Simulation summary

| crystal | space group | case | functional | result |
|---|---|---|---|---|
| Ir$_{2}$Si | No. 62 | (100) face, 10.5 Å thin film | LDA | electronic density of states near the Fermi level (within about 0.2 eV) 0.713 states/eV per atom |
| ordered Rb$_{0.5}$K$_{0.5}$Na$_{0.5}$Li$_{0.5}$Te | No. 25 | - | HSE06 | conduction-band effective mass 0.24 m₀ |